Simulation summary

Q: What does r2SCAN give for TaNb2Co9 in No. 166?
A: The states at Fermi level with spin-orbit coupling is 0.70 per eV per atom and the cohesive energy with spin-orbit coupling is 5.20 eV/atom.

Q: What does r2SCAN give for Cs2Pa3UO12 in R-3m?
A: The states at Fermi level with spin-orbit coupling is 0.66 per eV per atom.

Task: estimate the r2SCAN result for TiPt3Zn2 in No. 164.
Answer: states at Fermi level with spin-orbit coupling 0.55 per eV per atom and cohesive energy with spin-orbit coupling 4.54 eV/atom

Q: What does r2SCAN give for Ti6IrPd in No. 139?
A: The states at Fermi level with spin-orbit coupling is 1.04 per eV per atom.

Task: estimate the r2SCAN result for SrIr4P3 in No. 123.
Answer: states at Fermi level with spin-orbit coupling 0.33 per eV per atom

Q: What does r2SCAN+rVV10 give for Bi2Se in No. 164?
A: The states at Fermi level with spin-orbit coupling is 0.40 per eV per atom.

Task: estimate the r2SCAN result for ScHfRhPd in No. 216.
Answer: states at Fermi level with spin-orbit coupling 0.71 per eV per atom

Task: estimate the r2SCAN result for HfPd6Ge in No. 65.
Answer: states at Fermi level with spin-orbit coupling 0.23 per eV per atom

Task: estimate the r2SCAN result for Sc2Pt3Si5 in No. 72.
Answer: states at Fermi level with spin-orbit coupling 0.25 per eV per atom and cohesive energy with spin-orbit coupling 5.54 eV/atom

Q: What does r2SCAN give for NiAuZn6 in C2/m?
A: The states at Fermi level with spin-orbit coupling is 0.25 per eV per atom.

Q: What does r2SCAN give for K2MgOs3O12 in No. 166?
A: The states at Fermi level with spin-orbit coupling is 0.16 per eV per atom and the cohesive energy with spin-orbit coupling is 4.85 eV/atom.

Task: estimate the r2SCAN result for ZrIrSi2 in No. 63.
Answer: states at Fermi level with spin-orbit coupling 0.52 per eV per atom and cohesive energy with spin-orbit coupling 6.16 eV/atom

Task: estimate the r2SCAN result for Pd5AuAl in No. 123.
Answer: states at Fermi level with spin-orbit coupling 0.45 per eV per atom

Task: estimate the r2SCAN result for La2NiPt3Si4 in No. 115.
Answer: states at Fermi level with spin-orbit coupling 0.53 per eV per atom and cohesive energy with spin-orbit coupling 5.72 eV/atom

Task: estimate the r2SCAN result for Pd8BBi2 in No. 12.
Answer: states at Fermi level with spin-orbit coupling 0.38 per eV per atom

Task: estimate the r2SCAN result for Ti4Ta2C3P3 in C2/c.
Answer: states at Fermi level with spin-orbit coupling 0.30 per eV per atom and cohesive energy with spin-orbit coupling 6.64 eV/atom

Q: What does r2SCAN+rVV10 give for K3InU3S8 in No. 166?
A: The states at Fermi level with spin-orbit coupling is 0.24 per eV per atom.

Q: What does r2SCAN+U+rVV10 give for Ag2PbNiCl8 in No. 10?
A: The states at Fermi level with spin-orbit coupling is 0.46 per eV per atom.

Q: What does r2SCAN give for ScTaGe in I4/mmm?
A: The states at Fermi level with spin-orbit coupling is 0.68 per eV per atom.

Q: What does r2SCAN give for LaPd3PtB in No. 191?
A: The states at Fermi level with spin-orbit coupling is 0.30 per eV per atom.

Q: What does r2SCAN give for Fe4PdPt in No. 216?
A: The states at Fermi level with spin-orbit coupling is 0.47 per eV per atom.

Task: estimate the r2SCAN+rVV10 result for Zn3Sb2 in C2/m.
Answer: states at Fermi level with spin-orbit coupling 0.014 per eV per atom

Task: estimate the r2SCAN result for TiPt5 in No. 65.
Answer: states at Fermi level with spin-orbit coupling 0.74 per eV per atom and cohesive energy with spin-orbit coupling 5.71 eV/atom

Task: estimate the r2SCAN result for Pd2ZnBi in No. 123.
Answer: states at Fermi level with spin-orbit coupling 0.38 per eV per atom

Task: estimate the r2SCAN result for Pu5S6 in No. 12.
Answer: states at Fermi level with spin-orbit coupling 0.76 per eV per atom

Task: estimate the r2SCAN result for LaIrPF in P4/nmm.
Answer: states at Fermi level with spin-orbit coupling 0.08 per eV per atom and cohesive energy with spin-orbit coupling 5.91 eV/atom

Q: What does r2SCAN give for LaY2Mg3Ir2Pd in No. 38?
A: The states at Fermi level with spin-orbit coupling is 0.56 per eV per atom.

Task: estimate the r2SCAN result for Sc3Ir5Si2 in P4/mbm.
Answer: states at Fermi level with spin-orbit coupling 0.26 per eV per atom and cohesive energy with spin-orbit coupling 6.35 eV/atom

Task: estimate the r2SCAN result for HfTi2Pd4As4 in No. 6.
Answer: states at Fermi level with spin-orbit coupling 0.14 per eV per atom

Q: What does r2SCAN+rVV10 give for Ca3Bi2O in No. 63?
A: The states at Fermi level with spin-orbit coupling is 0.15 per eV per atom.

Q: What does r2SCAN+rVV10 give for NaPbBi in Cmc21?
A: The states at Fermi level with spin-orbit coupling is 0.23 per eV per atom.

Task: estimate the r2SCAN result for Ta2Ga3Al3 in P-4m2.
Answer: states at Fermi level with spin-orbit coupling 0.12 per eV per atom